Computed values

Q: What does PBEsol give for tetragonal HfAl$_{2}$CaO$_{6}$ (P4/mmm)?
A: The mean atomic volume is 10 Å³ per atom.

Q: What does rVV10 give for trigonal Ge$_{2}$As$_{2}$Te$_{5}$ (P-3m1) (+1.2% (0001) biaxial strain)?
A: The out-of-plane strain ε$_{⊥}$ for the (0001) orientation is -1.233 %.

Task: estimate the PBE+D3(BJ) result for CuSbPCl (P3m1).
Answer: formation energy -0.2 eV per atom

Q: What does PET-MAD-S 1.6 (machine-learned potential) give for CaZrAg2Pb2 (P-62m)?
A: The elastic modulus C$_{44}$ is 35.46 GPa, the polycrystalline Poisson's ratio ν (Hill average) is 0.339, the aggregate compressional wave velocity V$_{P}$ is 3.374 km s⁻¹, the polycrystalline shear wave velocity is 1.666 km s⁻¹ and the Θ$_{D}$ (elastic) is 193.9 K.

Q: What does r²SCAN give for orthorhombic Sr$_{8}$Cs$_{2}$Si$_{3}$S$_{5}$ (Fmm2)?
A: The mean atomic volume is 33 Å³ per atom.

Task: estimate the r²SCAN result for orthorhombic Ti$_{2}$N$_{2}$O (Imm2) (in the Ge$_{2}$N$_{2}$O lattice).
Answer: computed bandgap 2.1 eV

Task: estimate the PBE result for orthorhombic TaZrSiGe (Pmm2) (at 16 GPa).
Answer: mean atomic volume 16 Å³ per atom

Task: estimate the LDA result for Pb7S4Se3 (R-3m) (R-3m order with 29% unlike pairs).
Answer: formation energy -0.7 eV per atom

Task: estimate the r²SCAN result for skutterudite CoAs$_{3}$ (+1.5% shear deformation between [001] and [110]).
Answer: mean distance to the closest neighbouring atom 2.324 Å, smallest first-neighbour distance of arsenic 2.320 Å and first-shell As bond distance (max.) 2.597 Å

Q: What does PBEsol give for hexagonal Zr$_{3}$C$_{2}$ (P6$_{3}$/mmc) (at 2 GPa)?
A: The change in cell volume is -1.452 %.

Q: What does PBEsol0 give for CdMgSSe (P3m1)?
A: The computed smallest valence-to-conduction band gap at the same k-point is 2.716 eV.

Q: What does PBE+U give for CoAl2O4 (Fd-3m) (+3.6% biaxial strain in the (001) plane)?
A: The magnetization M is 0.0 μB/atom.

Task: estimate the PBEsol result for CaCu5-type Ni$_{5}$Y (+2% (0001) biaxial strain).
Answer: magnetization M 0.2 μB/atom

Task: estimate the PBEsol result for monoclinic Cr$_{3}$Nb$_{2}$Hf$_{3}$N$_{8}$ (Pm) (+3% (100) biaxial strain).
Answer: first-shell Cr bond distance (max.) 2.192 Å and out-of-plane strain ε$_{⊥}$ for the (100) orientation -1.982 %

Task: estimate the rev-vdW-DF2 result for tetragonal Ru$_{6}$MoNb (P4/mmm).
Answer: formation energy -0.1 eV per atom

Q: What does PBE give for a 2D sheet of NiAsS$_{3}$ (remark: doubtful: the gap is so narrow that the bands may be crossed or inverted)?
A: The computed smallest valence-to-conduction band gap at the same k-point is 0.397 eV.